{"compound": "(111) surface of TiN with a full oxygen overlayer where the next nitrogen layer would lie and hydrogen on every third oxygen atom", "system": "surface Ti atom (bonded to 3 O, and to O and 2 Cl of the adsorbate; 1.1 Å above the adsorbate-free surface's top heavy atom) beside intact adsorbed MoOCl4, areal coverage of 1.08 per square nanometer", "method": "r²SCAN on r²SCAN+rVV10 geometries", "remark": "an idealized termination; a bond of the surface opens", "Bader charge of Ti (ground state) [e]": 2.00, "local spin moment of Ti (ground state) [μB]": -0.20}